According to LAK ΔSCF on r²SCAN geometries, an O atom (neighbours Ga at 1.82 Å (which has 4 O), Ga at 1.93 Å (5 O), In at 2.19 Å (5 O), Zn at 2.31 Å (5 O); 2.58 Å from the defect) at an O vacancy (charge +2; the missing O was bonded to 2 In, 1 Ga and 1 Zn; nearest metals In at 2.3 Å, Zn at 2.3 Å, In at 2.9 Å, Ga at 2.9 Å and Ga at 3.4 Å) in amorphous In-Ga-Zn-O (In:Ga:Zn = 2:3:1) (remark: not checked against measurements; a learned potential made the glass; without the cell's charged background, about 0.2 eV higher per unit of positive charge) has an oxygen 1s core-level binding energy minus its mean value in the film without defects of -0.07 eV.
According to r²SCAN on HSE06 geometries, the oxygen self-interstitial adjacent to zirconium-site titanium in baddeleyite (zirconia) (charge -1, spin 1/2, about C1 symmetry, nucleus: O with 2 O at 2.04 to 2.34 Å and 3 Zr at 2.13 to 2.32 Å, part of the defect and with the most spin) (remark: this charge is never the stable one) has a ¹⁷O nuclear quadrupole coupling e²Qq/h of -7.92 MHz and a Voronoi spin population of the atom of 0.565 electrons.
According to LAK on r²SCAN geometries, AlSb:Mg (F-43m, N_Mg = 2.7×10²⁰ cm⁻³, 1.56% of Al sites) (regular array of uncharged dopant atoms, r2SCAN+rVV10-optimized cell of the undoped host, spin-orbit effects omitted) (remark: not checked against measurements) has an E_c(L) − E_CBM in the undoped host of 0.216 eV, a change in L-valley energy upon doping, measured from the conduction band edge of -0.002 eV, a CBM-referenced Gamma-valley energy of the dopant-free host of 0.706 eV and a change from undoped to doped in the band-edge-referenced energy of the conduction valley at k = 0 of -0.022 eV.
At the ωB97M-V//r²SCAN+rVV10 level, the reaction Ga(OiPr)3* → Ga vacancy + Ga(OiPr)3(g) at a top Ga atom (originally bonded to 5 F) on fivefold site on the (01-12) surface of GaF3 (in-plane supercell area: 2.01 nm2) (remark: not checked against measurements; a state is an ion pair, not a neutral adsorbed molecule; a state may be metastable) shows a ΔE_des of the etch product of 4.89 eV.
At the r²SCAN+rVV10 level, a C atom (bonded to 3 H and C; one of 5 alike) of intact adsorbed Nb(OEt)5 on hydroxylated α-Al2O3(0001), with 15.3 bridging OH per nm² (coverage 0.73 per nm²) shows a carbon–hydrogen bond length of 1.09 Å, a carbon–carbon bond length of 1.52 Å and a Δz above the uppermost heavy atom of the adsorbate-free surface of 3.3 Å.
According to r²SCAN on PBEsol geometries, random substitution of rhodium by platinum in rhodium in #225 (concentration of 25.0 per 100 host sites) has a DOS at E_F of 1.4 states/(eV atom).
According to r²SCAN+rVV10 on r²SCAN geometries, the recoil ejection of H2O from the surface of GaN(0001), with OH on three in four of the top Ga atoms and H2O on the rest (kick along the outward normal to the group H2O as a whole, which has 1 O-Ga bond to the surface and whose O lies 0.52 Å below the highest atom, 1.05 nm² cell at 0 K) (remark: not checked against measurements) has a frozen-fragment dissociation energy for loss of neutral H2O of 2.83 eV.
At the DD-r²SCAN level, indium-site osmium in bixbyite indium oxide in #206 (at the In site with 6 O neighbors (average distance 2.19 Å), spin moment 2 μB in the +3 charge state and 3 μB in the +2 charge state, with the +2 charge state in a metastable structure) (remark: such values missed their lab check) shows a vertical emission energy for radiative electron capture at charge state +3 of 1.06 eV and a vertical photoionisation energy for electron release from charge state +2 of 3.27 eV.
At the r2SCAN level, B at the Cu/α-Al2O3 coincidence phase boundary, (111) plane of Cu against the Al-terminated (0001) plane of α-Al2O3 (0.72 nm² of interface per solute atom, surface cell ratio 13:4, relative rotation 13.9°, residual Al2O3 strain -4.2% / -4.2%) (remark: not checked against measurements; an idealized interface, with no sites tried inside the Al2O3; the cell's two interfaces act on each other across the thin layer; a lower, rearranged form isn't counted) shows a segregation energy at the most stable site, relative to an interstitial site in bulk Cu (negative = favorable segregation) of -2.47 eV.
At the RPBE level, NiGe in Pnma (MnP-type structure, axes b < a < c, in tension along [010], other stresses relaxed) (remark: the same calculation in r2SCAN missed its lab check) shows an ideal tensile strength (ITS, first local maximum in true stress) of 12.3 GPa.
At the PBE0-D3(BJ)//ωB97X-D3(BJ) level, the gas-phase dissociative electron attachment e⁻ + VCpF → VCp + F⁻ (remark: not checked against measurements) shows a thermodynamic energy threshold E_thr at 0 K of 3.29 eV.
According to r2SCAN, S on O's site next to Y on Hf's site in monoclinic HfO2 in P21/c (charge +3, on the O site with 3 Hf at 2.04 to 2.14 Å, atom: S with 3 O at 1.64 to 2.02 Å, 3 Hf at 2.52 to 3.03 Å and 1 Y at 3.09 Å, part of the defect) has a ground-state q_Bader(S) of 0.93 e.
According to a mean-field microkinetic model on optB88-vdW//rev-vdW-DF2 (worse than guessing on published processes), thermal ALD of ZrAl3 on Al-terminated D023 ZrAl3(110) by sequential exposure to ZrI4, Al(CH3)2Cl and H2 (doses: 10 Pa for 2 s then 100 Pa for 10 s then 100 Pa for 10 s, with 5 s purges) (remark: this model missed its lab check; saturation is unsure, as dense layers rebuild the surface; no growth of ZrAl3, with solid ZrC favoured; that may be false, as this functional puts deposition too far uphill) has a net Al growth per cycle at 200 °C of -0.012 atoms/nm² and a net Zr growth per cycle at 200 °C of 0.00 atoms/nm².
According to r²SCAN+rVV10, the band of the symmetric La-O stretch of OH bonded to La (one mode per cell) at the reacting site before the step La-O-H* + Hf(NMe2)4 → La-O-Hf(NMe2)3* + HNMe2 (earlier: LaCp3 binds at O-H and loses Cp as CpH, then H2O replaces the grafted group's Cp with OH, releasing CpH (twice)) on α-cristobalite SiO2(101) surface with 4.9 single silanol groups per nm² (slab model with a cell area of 1.6 nm²) (remark: other bonds also changed, which the equation doesn't show; less sure, as it couples to atoms that were held) has a participation of the named motion in the band of 68 %.
At the r²SCAN+rVV10 level, a wurtzite AlN(0001) slab between two MoSi2(110) contacts held at equal potential (8 cation planes thick, tetragonal MoSi2 strained to fit the film, abrupt single-domain model, polarized from bottom to top, with one N vacancy in the outermost layer at the bottom interface, one per 75 Å², neutral cell) (remark: not checked against measurements; an electrode reconstructed) shows an energy of vacancy formation (uncorrected, N2 reservoir at 0 K) of 3.72 eV, an electrons transferred from defect to bottom-electrode atoms (Bader) of 1.88 and a defect-induced change in total Bader electron population of the top electrode's host atoms of 0.01.
At the HSE06 level, oxygen interstitial near the heterointerface of an amorphous HfO2 film on amorphous InGa3Zn2O8 (1.0 Å into the amorphous InGa3Zn2O8 from interface 2, bonded to 1 Hf + 1 In + 2 O at charge +2, bonded to 2 Hf + 1 In at charge -2, Fermi level at the VBM of amorphous InGa3Zn2O8, against O2 molecules) (remark: one site in one model; not converged with the cell's size; not checked against measurements) shows a defect formation energy E_f for q = +2 of -0.66 eV.